Simulation summary

luzonite-type AlGa3As4, O in an interstitial position, chemically ordered alloy / hybrid DFT (HSE06) / shortest O–Al bond length, q = 0 1.70 Å / shortest O–Al bond length, q = -2 1.84 Å